First-principles data

Formula	Case	Method	Angle between the forming bond and the bond to the leaving group [degrees]
first transition state in the aqueous cleavage of the Ge-O bond of Ge(OH)3-OH by F⁻	3 further explicit waters, etchant at 1 mol/L, associative path; at this point: Ge-F forms	B3LYP-D4/C-PCM	82